First-principles data

LAK on r²SCAN geometries predicts that an O vacancy holding one H (charge 0; as H on metal; the missing O was bonded to 4 In; nearest metals In at 1.9 Å, In at 2.0 Å, In at 2.4 Å, In at 3.8 Å and In at 3.8 Å) in amorphous indium gallium oxide with an atomic In:Ga ratio of 3:1 (remark: not checked against measurements; a learned potential made the glass; it may ionize in a larger cell; this form is never the stable one in HSE06) has a standard deviation of the whole ESR pattern from In, Ga and H hyperfine splittings of 429.9 mT, a standard deviation of the whole ESR pattern from In, Ga and H hyperfine splittings (without the nucleus that adds most) of 54.4 mT and a participation ratio of the spin (as a share of a cell of about 180 atoms) of 0.049. rev-vdW-DF2 predicts that the reaction Ru(Me-amd)(CO)2* → Ru(Me-amd)(CO)* + CO* on Ru(0001) (Me-amd: N,N'-dimethylacetamidinate) (remark: this method missed its lab check) has an activation barrier from the adsorbed reactant of 0.51 eV. HSE06 on r²SCAN+rVV10 geometries predicts that wurtzite-type AlN with gadolinium substituted on 41.7% of the cation sites (stress-free, one quasi-random Al28Gd20N48 cell, lowest unconstrained path found for polarization reversal in 48 formula units) (remark: 4f levels left out) has a calculated band gap (at the transition state) of 2.91 eV. ωB97X-D3(BJ) predicts that gaseous Ir(PF3)4 (name: tetrakis(trifluorophosphine)iridium) has a Ir-P distance (center to ligand) of 2.200 Å, a smallest P-Ir-P angle of 98 degrees and a largest P-Ir-P angle of 136 degrees. binary-encounter-Bethe (BEB) theory on Hartree-Fock orbitals with an ωB97M-V threshold gives gaseous SnCl3 (name: tin trichloride) (remark: not checked against measurements) an electron-impact ionization rate coefficient (Maxwellian electrons, kT = 2 eV) of 2.3e-16 m³/s, an electron-impact ionization rate coefficient (Maxwellian electrons, kT = 3 eV) of 2.2e-15 m³/s, an electron-impact ionization rate coefficient (Maxwellian electrons, kT = 5 eV) of 1.6e-14 m³/s and an electron-impact ionization rate coefficient (Maxwellian electrons, kT = 10 eV) of 8.8e-14 m³/s. DLPNO-CCSD(T)/CBS//B3LYP-D4 plus ωB97M-V/SMD solvation with no outer waters gives [Sn(H2O)5]²⁺ + C3H2O4²⁻ = [Sn(C3H2O4)(H2O)2] + 3 H2O (aqueous) (ligand, in any protonation state: malonate) (remark: the same calculation in ωB97M-V/SMD missed its lab check; the method's mean absolute error on like measurements is 9.5 log units) a log10 of the binding constant at 25 °C of 23.5. PBEsol (partly with r²SCAN force constants) + T-matrix and Boltzmann transport predicts that a P dopant on an O site in α-Al2O3 (charge -1, no free-carrier scattering, 1e20 defects/cm³, averaged over directions) (remark: the same calculation in r2SCAN missed its lab check on dopants that give free carriers) has a lattice thermal conductivity at 300 K (with only the defect's mass change) of 35.5 W/(m K). PBE0-D3(BJ)//ωB97X-D3(BJ) gives the gas-phase ligand exchange Nb(CH3O)5 + Al(CH3)3 → Nb(CH3O)4(CH3) + Al(CH3O)(CH3)2 (remark: not checked against measurements) a reaction enthalpy at 298 K of -5.9 kJ/mol. one-shot HSE06 on r²SCAN+rVV10 orbitals and geometries predicts that a free-standing (100) film of 6 cation layers cut from polar orthorhombic (Pca21) HfO2 (polar axis c, with 2 HCl taken up on each face per 25 Å² cell) (remark: not checked against measurements; sensitive to the arrangement of H) has a change in ionisation energy from the bare film (from the bulk band edge, mean of both faces) of 0.76 eV. HSE06-D3(BJ)//r²SCAN+rVV10 gives the reaction Ru(cymene)(chd) → C16H21Ru* + H* (by C-H scission; Ru(cymene)(chd) = (1,3-cyclohexadiene)(p-cymene)ruthenium) on Cu2O(100) with 5.6 bridging OH/nm² (model of native copper oxide) (1.43 nm² cell) (remark: not checked against measurements) a reaction energy (from the separated reactants to the adsorbed products) of 0.15 eV. ωB97M-V/SMD//B3LYP-D4 gives the breaking of the Ge-O bond in a cluster model of SiGe, GeH2(SiH3)-OH, on reaction with HF2⁻ in the aqueous phase (3 further explicit waters, etchant at 1 mol/L, associative path) (remark: this method missed its lab check; the change with temperature is unreliable) a Gibbs energy barrier at 80 °C (largest rise from the reactants or any minimum reached first) of 60.4 kJ/mol and a log10 of the Eyring rate per bond in s⁻¹ (80 °C, 1 mol/L of etchant) of 3.9. rev-vdW-DF2 predicts that SiH3CH3 adsorbed on Co/Si-terminated CoSi(100) has a zero-point energy change on adsorption of -0.01 eV, a net Bader charge on the adsorbate of -0.14 e, a work function change on adsorption (one adsorbate per 1.17 nm²) of -0.39 eV and a highest harmonic wavenumber of the adsorbate of 3027 cm-1. DFT (r2SCAN) predicts that Pd replacing W at the coherent twin interface with (112) twin plane in cubic W (Im-3m) has a Bader charge of Pd (on the site nearest the fault plane) of -0.77 e, a distance from Pd to its nearest atom (on the site nearest the fault plane) of 2.757 Å, a Bader charge of Pd (far from the fault) of -0.77 e, a distance from Pd to its nearest atom (far from the fault) of 2.776 Å and a relaxation volume (far from the fault) of -0.6 Å³. optB88-vdW//rev-vdW-DF2 predicts that the reaction RhF6(g) + 3 chd(g) → Rh(s) + 3 C6H6(g) + 6 HF(g) (chd: 1,3-cyclohexadiene) (remark: this method missed its lab check, putting depositions too far uphill) has an electronic reaction energy of -7.61 eV, a reaction free energy with each gas at 1 bar (200 °C) of -11.02 eV, a reaction free energy with each gas at 1 bar (300 °C) of -11.68 eV and a reaction free energy with each gas at 1 bar (400 °C) of -12.35 eV. r²SCAN with HSE06 band edges predicts that N on S's site in zinc-blende CdS (F-43m) (in the growth that favours it most, with chemical potentials relative to the elements of -1.03 eV for N and -1.61 eV for S) (remark: not checked against measurements) has a formation energy with Fermi level at valence band top (charge +3) of 2.68 eV, a formation energy with Fermi level at valence band top (charge +2) of 2.86 eV, a formation energy with Fermi level at valence band top (charge 0) of 3.65 eV, a formation energy with Fermi level at valence band top (charge -1) of 4.32 eV and a formation energy with Fermi level in mid gap of 3.27 eV. B2GP-PLYP-D3(BJ)//ωB97X-D3(BJ) predicts that H⁻ production by DEA to gas-phase IrH2Cl2 with IrHCl2 as the neutral fragment (remark: not checked against measurements) has a thermochemical threshold energy at 0 K of 2.21 eV. r²SCAN+rVV10 gives the etch step (*Ge)(*GeH)(*Si)SiF + HF(g) + H2O(g) → (*GeH)(*Si)SiF2 + *GeH + H2O(g) (HF breaking the Si-Ge back bond, with H2O as the proton's relay) on H-covered Si0.5Ge0.5(100) surface (2×1, 1 H on each dimer atom) (at the Si that starts bonded to F at 1.61, Si at 2.36, Ge at 2.39 and Ge at 2.46 Å, whose 2.39 Å bond breaks, 1.22 nm² cell) (remark: this method missed its lab check on barriers; a higher saddle may lie on the way; one random arrangement of the alloy; the saddle covers only a later part of the step) an activation barrier (from the adsorbed state) of 1.04 eV and a transition-state energy (relative to the separated reactants) of 0.12 eV. r²SCAN+rVV10 gives the coincidence interface of Al(111) with Al2-terminated α-Al2O3(0001) (matched at 3:1 surface cells, rotated by 30°, Al2O3 strained by 2.8% and 2.8%) (remark: the same calculation in r2SCAN missed its lab check; an idealized interface; the interface's composition is only metastable) a work of adhesion of 2.36 J/m². r²SCAN+rVV10 with HSE06 band edges gives interstitial N in wurtzite CdSe (P63mc) (remark: a lower state may be missing) a highest stable charge of 1 e. DFT (r2SCAN) gives an O vacancy with 2 neighboring O replaced by 2 N, near the a-HfO2/a-InGa3Zn2O8 interface (0.7 Å into the amorphous InGa3Zn2O8 from interface 1) (remark: one site in one model; a nearby site is lower; a lower state of another sort isn't counted; a lower structure may be missing; the defect moves or rebonds away from this site; includes a wider rearrangement of the stack; not checked against measurements) a passivation reaction energy (negative if exothermic) exchanging atoms with N2 molecules and O2 molecules (Fermi level at mid-gap of amorphous InGa3Zn2O8) of 6.75 eV. HSE06 on r²SCAN+rVV10 geometries gives a Pca2_1 ZrO2 (100) slab in vacuum (6 cation layers) (polar axis c, with 1 NH3 taken up on each face per 26 Å² cell) (remark: not checked against measurements; sensitive to the arrangement of H; the k-mesh can miss a band edge) an ionisation energy (mean of both faces) of 6.67 eV, an electron affinity (mean of both faces) of 1.82 eV and a calculated band gap (counting any surface states) of 4.85 eV. ωB97X-D3(BJ) predicts that gaseous AlF2 (name: aluminium difluoride) has a Hirshfeld charge on the Al atom of 0.60 e, a Hirshfeld charge on each F atom of -0.30 e, a Hirshfeld spin population on the Al atom of 0.88 and a Hirshfeld spin population on each F atom of 0.06. ωB97M-V//ωB97X-D3(BJ) gives the gas-phase ligand exchange SiHCl3 + SiH3N(CH3)2 → SiHCl2N(CH3)2 + SiH3Cl a Eckart tunneling factor at the highest transition state (100 °C) of 1, a Eckart tunneling factor at the highest transition state (200 °C) of 1, a Eckart tunneling factor at the highest transition state (300 °C) of 1 and a Eckart tunneling factor at the highest transition state (400 °C) of 1. harmonic transition-state theory on r²SCAN+rVV10//rev-vdW-DF2 gives the Al(C2H5)3* + CoCl2* → Al(C2H5)3Cl* + CoCl* step on the (110) surface of CoAl with mixed Al/Co termination (remark: the same calculation in rev-vdW-DF2 missed its lab check on barriers; the energy of spin polarization is rev-vdW-DF2's; the program warned about an electronic state; may be too high, as its change with spin is borrowed; only an estimate, as no saddle converged; the slab's lower magnetic state isn't used) a log10 of the backward rate constant in s⁻¹ (300 °C, per site at unit coverages) of 11.2. transition-state theory on optB88-vdW//r²SCAN+rVV10 (no better than guessing on published processes) gives the initial uptake of RuO4 after the inhibitor (dimethylamino)trimethylsilane (100 Pa; a full layer wherever it stays) on uncovered Ru(0001) compared with a SiOCH surrogate, methylated amorphous SiO2 carrying 2.8 Si-bound CH3 and 1.4 OH per nm² (precursor at 10 Pa) (remark: r2SCAN+rVV10 missed its lab check on sticking probabilities; first steps on ideal surfaces, not a film's selectivity; one patch of a glass that a learned potential made; the limits are for a further step that takes 1 s or no time; the slab may have a lower form; this approach missed its lab check on selectivity; uptake on Ru(0001) may be too high; uptake on SiOCH is rough) a lower limit of log10 of the uptake rate on Ru(0001) over that on SiOCH (350 °C) of 9.2 and a upper limit of log10 of the uptake rate on Ru(0001) over that on SiOCH (350 °C) of 11.9. r²SCAN ΔSCF on r²SCAN+rVV10 geometries gives an O atom (bonded to H and C) of intact adsorbed ethylene glycol on adsorbate-free Cu(111) (coverage 1.14 per nm²) (remark: not checked against measurements) a core-level O 1s binding-energy shift (relative to O bonded to H and C in gaseous glycol, 1.43 Å from its heavy neighbour, after adding the adsorbate-free surface's work function) of -1.77 eV, an initial-state part of the O 1s shift (relative to O bonded to H and C in gaseous glycol, 1.43 Å from its heavy neighbour, after adding the adsorbate-free surface's work function) of 0.81 eV and a final-state (screening) part of the O 1s shift (relative to O bonded to H and C in gaseous glycol, 1.43 Å from its heavy neighbour, after adding the adsorbate-free surface's work function) of -2.58 eV. binary-encounter-Bethe (BEB) theory on Hartree-Fock orbitals with an ωB97M-V threshold predicts that gaseous GeCl(NMe2)2 (name: chlorobis(dimethylamido)germanium) (remark: not checked against measurements; its ionization threshold is unsure) has a total electron-impact ionization cross section at 50 eV of 20.2 Å², a total electron-impact ionization cross section at 70 eV of 21.4 Å², a total electron-impact ionization cross section at 100 eV of 20.8 Å², a total electron-impact ionization cross section at 200 eV of 16.4 Å², a total electron-impact ionization cross section at 500 eV of 9.54 Å² and a total electron-impact ionization cross section at 1000 eV of 5.76 Å². transition-state theory on r²SCAN+rVV10 predicts that one Xe atom in amorphous hydrogenated silicon carbide (a-SiC:H) containing 42 at.% hydrogen (Si40C44H60 model) (at one cell's bottleneck, centred 1.04 Å from the nearest atom of the undisturbed glass, closest contact Xe to H 2.36 Å) (remark: not checked against measurements; the glass is a bond-switching model; the top is approximate, as no saddle converged; uncertain by an order of magnitude or more; a real film may be far more permeable) has a log10 of the permeability in mol/(m s Pa) (that cell's, dilute gas, 25 °C) of -88.2, a log10 of the permeability in mol/(m s Pa) (that cell's, dilute gas, 200 °C) of -61.0 and a log10 of the permeability in mol/(m s Pa) (that cell's, dilute gas, 400 °C) of -47.3. ωB97X-D3(BJ) gives gaseous COBr⁺ (singlet, cation of: bromooxocarbon) a C-O distance of 1.118 Å, a C-Br distance of 1.731 Å and a Br-C-O angle of 180 degrees. r²SCAN-D4//ωB97X-D3(BJ) predicts that the gas-phase dissociative ionization e⁻ + isoprene → CH2CHCCH2⁺ + CH3 + 2 e⁻ (parent molecule: 2-methyl-1,3-butadiene) has a thermochemical threshold energy at 0 K of 11.07 eV. ωB97M-V//ωB97X-D3(BJ) predicts that the gas-phase dissociation ZnHEt⁺ → ZnH + C2H5⁺ (remark: not checked against measurements) has a dissociation energy at 0 K of 2.07 eV. HISS predicts that an O vacancy with added S near the interface of amorphous Al2O3 on amorphous In3GaZn2O8 (0.4 Å into the amorphous In3GaZn2O8 from interface 1) (remark: one site in one model; a metastable level in HSE06; the same calculation in HSE06 missed its lab check) has a transition level above valence band of amorphous In3GaZn2O8 (+1/0) of 1.54 eV.